Simulation summary

ordered Sc0.4In0.4Ga0.2N (R3m) was studied in DFT-PBEsol, where its G_Hill equals 105.5 GPa, its Hill-averaged Young's modulus equals 269.1 GPa, its stiffness matrix element C11 equals 373.3 GPa, its stiffness matrix element C12 equals 133.5 GPa and its stiffness matrix element C13 equals 101.3 GPa.
ordered CuIn0.5Ga0.5O2 (P2/m) was studied in PET-OMAD-S (machine-learned potential), where its G_Hill equals 49.78 GPa, its Hill-averaged Young's modulus equals 134.1 GPa, its polycrystalline Poisson's ratio ν (Hill average) equals 0.347, its polycrystalline longitudinal elastic wave velocity vl equals 5.772 km/s, its transverse sound velocity vt of the polycrystalline aggregate equals 2.796 km/s and its Debye temperature (elastic) equals 405.9 K.
Within DFT-PBEsol, inverse perovskite Ba3PbO is found to have a G_Hill of 26.67 GPa, a Hill-averaged Young's modulus of 65.42 GPa, a stiffness matrix element C11 of 73.25 GPa, a stiffness matrix element C12 of 23.17 GPa, a stiffness matrix element C44 of 27.81 GPa and a polycrystalline Poisson's ratio ν (Hill average) of 0.227.
AgHg2InS4 (Cm) was studied in PET-OMat-S (machine-learned potential), where its G_Hill equals 15.59 GPa, its Hill-averaged Young's modulus equals 42.22 GPa, its polycrystalline Poisson's ratio ν (Hill average) equals 0.354, its polycrystalline longitudinal elastic wave velocity vl equals 3.397 km/s, its transverse sound velocity vt of the polycrystalline aggregate equals 1.617 km/s and its Debye temperature (elastic) equals 182.4 K.
Within DFT-PBEsol, Zn4SnGeO8 (F-43m) is found to have a G_Hill of 53.05 GPa, a Hill-averaged Young's modulus of 144.4 GPa, a stiffness matrix element C11 of 219.3 GPa, a stiffness matrix element C12 of 150.5 GPa and a stiffness matrix element C44 of 70.94 GPa.
Within DFT-r2SCAN, niobium arsenide (I41md) is found to have a G_Hill of 96.00 GPa, a Hill-averaged Young's modulus of 242.8 GPa, a stiffness matrix element C11 of 292.0 GPa, a stiffness matrix element C12 of 142.2 GPa, a stiffness matrix element C13 of 115.3 GPa and a stiffness matrix element C33 of 234.4 GPa.
Within DFT-HSE06, MgMoCl6 (magnesium molybdenum chloride) (R-3) is found to have a G_Hill of 18.78 GPa, a Hill-averaged Young's modulus of 45.13 GPa, a stiffness matrix element C11 of 42.67 GPa, a stiffness matrix element C12 of 7.27 GPa, a stiffness matrix element C13 of 18.12 GPa and a stiffness matrix element C33 of 64.00 GPa.
Within rigid-ion Morse (force field), MnZn3O4 (P-43m) is found to have a G_Hill of 31.36 GPa, a Hill-averaged Young's modulus of 87.23 GPa, a largest normal-mode wavenumber at the simulation cell's Brillouin-zone center of 605.8 cm^-1, a ΔE_mix vs. F-43m ZnO and F-43m MnO of 5.907 meV/atom, a polycrystalline Poisson's ratio ν (Hill average) of 0.391 and a polycrystalline longitudinal elastic wave velocity vl of 5.699 km/s.
Within MACE-MPA-0 (machine-learned potential), CaZrIr2 intermetallic (P4/mmm) is found to have a G_Hill of 46.48 GPa, a Hill-averaged Young's modulus of 123.2 GPa, a stiffness matrix element C11 of 195.2 GPa, a stiffness matrix element C12 of 93.61 GPa, a stiffness matrix element C13 of 90.60 GPa and a stiffness matrix element C33 of 135.8 GPa.
ScRhNi2 (P4/mmm) was studied in SevenNet-0 (machine-learned potential), where its G_Hill equals 39.64 GPa, its Hill-averaged Young's modulus equals 110.4 GPa, its stiffness matrix element C11 equals 200.3 GPa, its stiffness matrix element C12 equals 170.1 GPa, its stiffness matrix element C13 equals 144.7 GPa and its stiffness matrix element C33 equals 217.1 GPa.
Within MACE-MPA-0+D3(BJ) (machine-learned potential), Cs2CrF5 (cesium chromium fluoride) (P4/mmm) is found to have a G_Hill of 10.53 GPa, a Hill-averaged Young's modulus of 27.23 GPa, a largest normal-mode wavenumber at the simulation cell's Brillouin-zone center of 502.4 cm^-1, a polycrystalline Poisson's ratio ν (Hill average) of 0.293, a polycrystalline longitudinal elastic wave velocity vl of 3.104 km/s and a transverse sound velocity vt of the polycrystalline aggregate of 1.680 km/s.
Within EAM (force field), Ti6W3Ni2Pd intermetallic (Immm) is found to have a G_Hill of 50.09 GPa, a Hill-averaged Young's modulus of 136.5 GPa, a largest normal-mode wavenumber at the simulation cell's Brillouin-zone center of 277.1 cm^-1, a ΔE_mix vs. Fm-3m Ti2WNi and Fm-3m Ti2WPd of 2.337 meV/atom, a polycrystalline Poisson's ratio ν (Hill average) of 0.362 and a polycrystalline longitudinal elastic wave velocity vl of 5.057 km/s.
Cs4Au2PBi (Amm2) was studied in PET-MAD-S 1.6 (machine-learned potential), where its G_Hill equals 5.81 GPa, its Hill-averaged Young's modulus equals 15.55 GPa, its polycrystalline Poisson's ratio ν (Hill average) equals 0.338, its polycrystalline longitudinal elastic wave velocity vl equals 1.969 km/s, its transverse sound velocity vt of the polycrystalline aggregate equals 0.975 km/s and its Debye temperature (elastic) equals 95.63 K.
ordered Cd0.75Mg0.25Se0.25Te0.75 (Pmm2) was studied in PET-OMAD-S (machine-learned potential), where its G_Hill equals 11.97 GPa, its Hill-averaged Young's modulus equals 32.68 GPa, its polycrystalline Poisson's ratio ν (Hill average) equals 0.365, its polycrystalline longitudinal elastic wave velocity vl equals 3.266 km/s, its transverse sound velocity vt of the polycrystalline aggregate equals 1.506 km/s and its Debye temperature (elastic) equals 158.5 K.
TiRhGe (P-62m) was studied in PET-MAD-S 1.6 (machine-learned potential), where its G_Hill equals 61.95 GPa, its Hill-averaged Young's modulus equals 165.5 GPa, its stiffness matrix element C11 equals 266.6 GPa, its stiffness matrix element C12 equals 119.5 GPa, its stiffness matrix element C13 equals 135.4 GPa and its stiffness matrix element C33 equals 205.9 GPa.
Mg2GaPN4 (Pmn21) was studied in PET-OMat-S (machine-learned potential), where its G_Hill equals 87.87 GPa, its Hill-averaged Young's modulus equals 221.0 GPa, its polycrystalline Poisson's ratio ν (Hill average) equals 0.257, its polycrystalline longitudinal elastic wave velocity vl equals 8.437 km/s, its transverse sound velocity vt of the polycrystalline aggregate equals 4.822 km/s and its Debye temperature (elastic) equals 711.3 K.
PtRuCuAl3 intermetallic (Pmm2) was studied in PET-OMAD-S (machine-learned potential), where its G_Hill equals 36.36 GPa, its Hill-averaged Young's modulus equals 100.4 GPa, its polycrystalline Poisson's ratio ν (Hill average) equals 0.381, its polycrystalline longitudinal elastic wave velocity vl equals 4.966 km/s, its transverse sound velocity vt of the polycrystalline aggregate equals 2.181 km/s and its Debye temperature (elastic) equals 291.2 K.
Within PET-OMat-S (machine-learned potential), Fe2Zn3 intermetallic (P-3m1) is found to have a G_Hill of 23.19 GPa, a Hill-averaged Young's modulus of 64.00 GPa, a stiffness matrix element C11 of 140.6 GPa, a stiffness matrix element C12 of 99.51 GPa, a stiffness matrix element C13 of 33.85 GPa and a stiffness matrix element C33 of 185.0 GPa.
Within rVV10, Sn2Sc2Se5 (tin scandium selenide) (P-3m1) is found to have a G_Hill of 18.37 GPa, a Hill-averaged Young's modulus of 47.74 GPa, a stiffness matrix element C11 of 78.01 GPa, a stiffness matrix element C12 of 27.11 GPa, a stiffness matrix element C13 of 23.69 GPa and a stiffness matrix element C33 of 56.39 GPa.
Mn4Pt4BiSb3 (manganese platinum bismuth antimonide) (P-43m) was studied in PET-OMat-S (machine-learned potential), where its G_Hill equals 35.90 GPa, its Hill-averaged Young's modulus equals 96.39 GPa, its stiffness matrix element C11 equals 139.9 GPa, its stiffness matrix element C12 equals 83.01 GPa, its stiffness matrix element C44 equals 41.95 GPa and its polycrystalline Poisson's ratio ν (Hill average) equals 0.343.
Within PET-OMAD-S (machine-learned potential), ordered Cs0.6Li0.4I (Imm2) is found to have a G_Hill of 6.16 GPa, a Hill-averaged Young's modulus of 15.83 GPa, a polycrystalline Poisson's ratio ν (Hill average) of 0.284, a polycrystalline longitudinal elastic wave velocity vl of 2.163 km/s, a transverse sound velocity vt of the polycrystalline aggregate of 1.188 km/s and a Debye temperature (elastic) of 115.5 K.
Within DFT-PBEsol, CaSc2TiO6 (R-3) is found to have a G_Hill of 65.06 GPa, a Hill-averaged Young's modulus of 163.6 GPa, a stiffness matrix element C11 of 298.4 GPa, a stiffness matrix element C12 of 100.9 GPa and a stiffness matrix element C13 of 43.03 GPa.
ordered Ba1.5Sr0.5Pd2Ag (C2) was studied in PET-OMAD-S (machine-learned potential), where its G_Hill equals 20.55 GPa, its Hill-averaged Young's modulus equals 54.51 GPa, its largest normal-mode wavenumber at the simulation cell's Brillouin-zone center equals 156.6 cm^-1, its ΔE_mix vs. Immm Sr2Pd2Ag and Immm Ba2Pd2Ag equals 4.810 meV/atom, its polycrystalline Poisson's ratio ν (Hill average) equals 0.327 and its polycrystalline longitudinal elastic wave velocity vl equals 3.251 km/s.
Within PET-OMat-S (machine-learned potential), CoAl2 intermetallic (P-62m) is found to have a G_Hill of 65.46 GPa, a Hill-averaged Young's modulus of 169.2 GPa, a stiffness matrix element C11 of 242.2 GPa, a stiffness matrix element C12 of 110.8 GPa, a stiffness matrix element C13 of 84.32 GPa and a stiffness matrix element C33 of 192.9 GPa.